Crystal, Space group, System, Method, Remark, Result
ZrSnS4, "P2/m, No. 10", -, r2SCAN+rVV10, doubtful: the gap is so narrow that the bands may be inverted, hole eff. mass (directional harmonic avg.) 0.632 m_e
Li2CuVS4, "P-42m, No. 111", -, BLYP, -, hole eff. mass (directional harmonic avg.) 1.803 m_e
La3AgSiS7, "P6_3, No. 173", -, SCAN, -, hole eff. mass (directional harmonic avg.) 1.273 m_e
HfGeSi4N8, "Pm, No. 6", -, DFT-PBEsol, -, hole eff. mass (directional harmonic avg.) 1.245 m_e
Zn3CdTe2Se2, "Fmm2, No. 42", -, DFT (r2SCAN), -, hole eff. mass (directional harmonic avg.) 0.242 m_e; arithmetic mean of the Voigt and Reuss shear moduli 23.08 GPa; polycrystalline Young's modulus (Hill) 60.51 GPa; maximum zone-centre vibrational frequency of the computational cell 202.0 cm^-1; formation energy referenced to the P-4m2 phases of Cd2TeSe and Zn2TeSe 6.878 meV per atom; ν_H 0.311
Li4SrN2, I41/amd, -, DFT-PBEsol, -, hole eff. mass (directional harmonic avg.) 4.308 m_e
P-AuBr, -, "free-standing 2D crystal, 2-layer", SCAN, -, hole eff. mass (directional harmonic avg.) 0.378 m_e
CdMgZnO3, P1, -, DFT (r2SCAN), -, hole eff. mass (directional harmonic avg.) 0.848 m_e; formation energy referenced to the R3 phases of CdZn2O3 and CdMg2O3 -2.228 meV per atom
In2Al8P5Sb2As3, "Cm, No. 8", -, DFT (r2SCAN), -, hole eff. mass (directional harmonic avg.) 0.346 m_e; formation energy referenced to the Cm phases of In2Al8P5Sb5 and In2Al8P5As5 9.678 meV per atom
Zn3GaBN4, "Cc, No. 9", -, PBE+D3(BJ), -, hole eff. mass (directional harmonic avg.) 0.974 m_e
K6BiSbS8, Cm, -, DFT-PBE, -, hole eff. mass (directional harmonic avg.) 1.606 m_e; formation energy referenced to the Cmc21 phases of K3SbS4 and K3BiS4 0.383 meV per atom
GeSi2N4, P21/m, -, DFT (r2SCAN), -, hole eff. mass (directional harmonic avg.) 1.127 m_e